Simulation summary

We ran GGA-PBE on orthorhombic Ga5PAs2Sb2 [Imm2] and found that its formation energy from the elements is -0.26 eV atom⁻¹.

When BiAlO3 [I4/mcm] is calculated with MACE-MPA-0 (machine-learned potential), the formation energy from the elements is -2.20 eV atom⁻¹.

We ran MS2 on In3Al2As2Sb3 [R3m] (remark: doubtful: it includes the strain energy of another functional's geometry) and found that its formation energy from the elements is -0.16 eV atom⁻¹.

When tetragonal PbZnSSe [P4/mmm] is calculated with LDA, the formation energy from the elements is -0.38 eV atom⁻¹.

We ran GGA-PBEsol on monoclinic In2Ga2SbBi3 [Pm] and found that its formation energy from the elements is 0.03 eV atom⁻¹.

We ran rSCAN on orthorhombic NaNO2 [Imm2] (remark: doubtful: it includes the strain energy of another functional's geometry) and found that its formation energy from the elements is -0.95 eV atom⁻¹. Experimentally, it has a formation enthalpy of -85 kcal/mol (single crystal, 298 K).

We ran LDA on monoclinic In5GaSbPAs4 [Pm] (remark: doubtful: it includes the strain energy of another functional's geometry) and found that its formation energy from the elements is -0.14 eV atom⁻¹.

When tetragonal LiMnSb2 [P4/nmm] is calculated with PET-OMat-S (machine-learned potential), the formation energy from the elements is -0.06 eV atom⁻¹.

When cubic Ca6BiPbN2 [Fm-3m] is calculated with PET-OMat-S (machine-learned potential), the formation energy from the elements is -0.91 eV atom⁻¹.

We ran GGA-PBEsol on trigonal ZrTiTaN3 [P3m1] and found that its formation energy from the elements is -1.64 eV atom⁻¹.

We ran r2SCAN+SOC on trigonal InAlNSb [P3m1] (remark: doubtful: it includes the strain energy of another functional's geometry) and found that its formation energy from the elements is -0.09 eV atom⁻¹.

When cubic ordered Al0.25Ga0.75P [P-43m] is calculated with GGA-PBE, the formation energy from the elements is -0.47 eV atom⁻¹.